{"formula": "UGeTe", "sg": "I4/mmm", "case": "Nb substituting for U, 25% Nb", "xc": "GGA-PBEsol", "lattice parameter a [Å]": 4.002, "unit cell dimension c [Å]": 16.84, "average of the 9 shortest interatomic distances from the doping site [Å]": 2.910, "relative change in mean atomic volume [%]": -3.532}
{"formula": "Cu3ZnAl2", "sg": "Imma", "case": "(001) surface, thickness t = 12.5 Å", "xc": "vdW-DF2", "vacuum work function [eV]": 4.84}